DFT results

compound  symmetry  case  method  remark  result
Co₂Pd₃  R-3m  (10-11) surface plane, 6.9-Å-thick slab  r2SCAN meta-GGA  -  γ_surf 1.79 J/m^2
Ta₅Mo  P4/mmm  -  DFT (PBEsol)  -  DOS within ~0.2 eV of EF 1.133 states/eV per atom
wolframite indium orthotantalate  -  substitutional germanium on the indium site, 1 in every 4 substituted  vdW-DF  doubtful: the moment doesn't fit the electron count, so bands are partly filled on this k-mesh  total spin moment ms of the cell 0.500 μ_B; maximum local spin moment 0.169 μ_B
BaPtAl₂  R3m  neutral barium vacancy, 32-atom supercell  DFT (PBEsol)  -  DOS within ~0.4 eV of EF 0.582 states/eV per atom